Computed values

compound, system, method, remark, result
Zn_Si point defect close to the interface of amorphous SiO2 on amorphous InGaZnO4, "2.3 Å into the amorphous SiO2 from interface 1, at a site bonded to 4 O", HISS, one site in one model; the same calculation in HSE06 missed its lab check, thermodynamic charge-state transition energy (-1/-2) measured from the valence band top of amorphous InGaZnO4 3.43 eV
N_O point defect close to the interface of amorphous Al2O3 on amorphous InGaZnO4, "1.4 Å into the amorphous Al2O3 from interface 2, at a site bonded to 3 Al", HSE06 hybrid DFT, one site in one model; one charge is only metastable; includes a wider rearrangement of the stack; not converged with the cell's size; an unsure charge correction; this method missed its lab check, "thermodynamic charge-state transition energy (+4/+3) measured from the valence band top of amorphous InGaZnO4 2.99 eV; trap depth below the conduction band of amorphous InGaZnO4, +4/+3 transition -0.37 eV; thermodynamic charge-state transition energy (+4/+3) measured from the valence band top of amorphous Al2O3 2.81 eV; trap depth below the conduction band of amorphous Al2O3, +4/+3 transition 2.63 eV"
extra O atom at an interstitial site near the amorphous HfO2/amorphous InGaZnO4 interface, "0.0 Å into the amorphous HfO2 from interface 1, bonded to 2 O at charge +2, bonded to 1 Ga + 1 Hf + 1 Zn at charge -2", r2SCAN meta-GGA, one site in one model; one charge is only metastable; the glass itself may hold the carrier; its depth differs with its charge; the same calculation in HSE06 missed its lab check, thermodynamic charge-state transition energy (+2/+1) measured from the valence band top of amorphous InGaZnO4 -0.10 eV